Crystal & Symmetry & Case & Method & Remark & Electron band mass [m0] & experiment \\
\hline
CsScF4 & I-4m2 & - & DFT (PBEsol) & doubtful & 1.67 & - \\
B3 ZnO & - & [001]–[110] shear strain: +3.6% & DFT (PBEsol) & - & 0.11 & unstrained ZnO (wurtzite, P63mc): electron mass 0.28 m_e (isotropic) \\
ordered W0.25Mo0.75Te2 & P-6m2, No. 187 & under uniaxial strain of +3% in the [1-100] direction & DFT (LDA) & doubtful & 0.84 & - \\
ordered MoS1.5Te0.5 & P3m1, No. 156 & under uniaxial strain of -1% in the [11-20] direction & rVV10 & doubtful: the gap is so narrow that the bands may be inverted & 0.65 & - \\
B3PSb2 & P3m1, No. 156 & - & DFT (LDA) & - & 0.34 & - \\
MgAl2ZrO6 & R32, No. 155 & - & DFT (LDA) & - & 0.65 & - \\
Mg2CdCaS4 & Cm, No. 8 & - & DFT (r2SCAN) & - & 0.28 & - \\
Y3GaO6 & Cmc21 & +0.5% uniaxial strain along [001] & DFT (PBEsol) & - & 0.46 & - \\
NaSnP & P63mc & +3% biaxial strain in the (10-10) plane, other dimensions held & DFT (PBE) & - & 0.28 & - \\
In3Al3PAs5 & Cm, No. 8 & - & DFT (LDA) & - & 0.05 & - \\
Zr3Ge3N8 & R3, No. 146 & - & revTPSS & - & 1.93 & - \\
CsCaHfNbO6 & F-43m, No. 216 & - & DFT (PBEsol) & - & 0.52 & - \\